Simulation summary

detailed balance with unit sticking on r²SCAN+rVV10//rev-vdW-DF2 run on N2H4 on Cu(111) (remark: the same calculation in rev-vdW-DF2 missed its lab check on binding energies) finished: log10 of the desorption rate constant in s⁻¹ (200 °C) = 6.0, log10 of the desorption rate constant in s⁻¹ (300 °C) = 7.6, log10 of the desorption rate constant in s⁻¹ (400 °C) = 8.7
r²SCAN with spin–orbit coupling + Boltzmann transport with a constant relaxation time run on PdTl2 (space group I4/mcm), r2SCAN structure (remark: the same calculation in r2SCAN missed its lab check on Hall coefficients for a constant mean free path; the mean Hall coefficient's sign depends on the scattering that is assumed) finished: ordinary weak-field Hall coefficient at 295 K (negative if electron-like) (field along a) = 1.71 ×10⁻¹⁰ m³/C, ordinary weak-field Hall coefficient at 295 K (negative if electron-like) (field along c) = -0.671 ×10⁻¹⁰ m³/C, ordinary weak-field Hall coefficient at 295 K (negative if electron-like) (averaged over directions) = 0.916 ×10⁻¹⁰ m³/C
DFT (r2SCAN) run on monoclinic (P21/c) HfO2 with Si on 6.25% of the cation sites, clamped to the polar phase's (111) plane at -1% biaxial strain, in its own lowest orientation, one quasi-random Hf30Si2O64 cell (remark: not checked against measurements; the monoclinic phase is strongly distorted) finished: mean static permittivity (at fixed strain) = 22.3, static permittivity normal to the film (at fixed strain, with its long axis at about 55° to the film's normal, its twofold axis at about 55° to the film's normal and the normal within its acute angle) = 19.7, mean optical permittivity = 4.47, lowest principal static permittivity (at fixed strain) = 15.4, middle principal static permittivity (at fixed strain) = 21.9, highest principal static permittivity (at fixed strain) = 29.5
RPBE//rev-vdW-DF2 run on surface reaction cyclo[CH(SiI3)CHCHCHCH]* → cyclo[CH(SiI2)CHCHCHCH]* + I* on a C54-TiSi2(111) surface terminated by Si (remark: not checked against measurements) finished: reaction energy (each species adsorbed separately) = -0.75 eV
HSE06 ΔSCF run on crystalline Si(001) with a nitrided SiO2 overlayer, Si atom (bonded to 4 Si at 2.35 to 2.36 Å; 8.7 Å into the Si from the interface) in a stack (remark: atoms' shifts narrowly missed their lab check; one small model of the interface; the frozen core made Si's shifts 12% too large in test molecules) finished: core-level Si 2p binding-energy shift (relative to the mean line inside the Si) = 0.00 eV
r²SCAN on r²SCAN+rVV10 geometries run on bare Mo(110), surface Mo atom (bonded to H and 10 Mo, and to Si of the adsorbate; level with the adsorbate-free surface's top heavy atom; one of 3 alike) beside the adsorbed product of the step SiH2* → SiH* + H* (earlier: SiH4 dissociates at its bond to H, then the fragment gives H to the face), coverage 0.89 per nm² (remark: the product may have lower forms) finished: Bader charge of Mo (ground state) = 0.13 e, Bader charge of Mo (with the core hole, counting its charge) = -0.36 e, range of the initial-state Mo 3d5/2 shifts over the like atoms (highest less lowest) = 0.16 eV
hybrid DFT (HSE06) run on F_O defect in a-In-Ga-O (In/Ga = 1/5), mean over 6 sites with 2 Ga around the defect's anion, Fermi level at the conduction band minimum, against ½F2 and ½O2 (remark: a learned potential made the glass; not checked against measurements; some of its traps are shallow in r2SCAN, and may ionise in a larger cell) finished: formation energy (charge -1) = 0.99 eV
LC-ωPBE-D3(BJ)/SMD//B3LYP-D4 run on Ge-Si bond breaking by F⁻(aq) in SiGe modeled as a GeH(SiH3)2-SiH3 cluster, 3 further explicit waters, etchant at 1 mol/L, direct path with no adduct (remark: this method missed its lab check; ωB97M-V's barriers for Ge and SiGe are far above those from measured etch rates) finished: Gibbs energy barrier at 25 °C (largest rise from the reactants or any minimum reached first) = 193.1 kJ/mol, log10 of the Eyring rate per bond in s⁻¹ (25 °C, 1 mol/L of etchant) = -21.0
HSE06 ΔSCF run on a-Al2O3-coated a-In3GaZn2O8, O atom (bonded to 3 Al at 1.76 to 1.79 Å; 1.4 Å into the amorphous Al2O3 from the interface) in a stack (remark: atoms' shifts narrowly missed their lab check; one small model of the interface; includes this model's interface dipole) finished: core-level O 1s binding-energy shift (relative to the mean line inside the amorphous In3GaZn2O8) = 1.61 eV
DFT-PBEsol run on 8-formula-unit CaTiO3 perovskite supercell with 6 Sn substituted for Ti, one quasi-random cell, stress-free, space group P21, pseudocubic axes a ≤ b ≤ c, single domain at 0 K and fixed strain (remark: the same calculation in r2SCAN+rVV10 missed its lab check; r2SCAN+rVV10 overestimates undoped CaTiO3's permittivity) finished: mean static permittivity = 23.6, static permittivity along a = 21.0, static permittivity along b = 28.4, static permittivity along c = 21.4
transition-state theory on rev-vdW-DF2//r²SCAN+rVV10 run on hydroxylated monoclinic ZrO2(-111), with 4.5 bridging OH per nm², reaction O-[C4H12NSi]* + MoO2Cl2 → O-MoOCl2(O[C4H12NSi])* at a full inhibitor layer of bis(dimethylamino)dimethylsilane (bound by SiMe2(NMe2)2 + H* → SiC4H12N* + C2H7N; 2.3 per nm²), 1.33 nm² cell, gas at 10 Pa (remark: not checked against measurements; from a constrained structure, not a true saddle; the product can fall back, so it assumes a further step that takes 1 s; the reference layer relaxed to a lower form; the top may be a constrained point on the way into the layer; with estimated vibrations) finished: log10 of the net rate per site in s⁻¹, ignoring competing reactions (250 °C) = -19.2, log10 of the net rate per site in s⁻¹, ignoring competing reactions (400 °C) = -18.2, log10 of the net rate per site in s⁻¹, ignoring competing reactions (550 °C) = -17.5
r²SCAN+rVV10//rev-vdW-DF2 run on step NH3* + I* → NH2* + HI* on the Si-terminated (112) facet of the tetragonal phase of MoSi2 (remark: not checked against measurements) finished: reaction energy (each species adsorbed separately) = 1.34 eV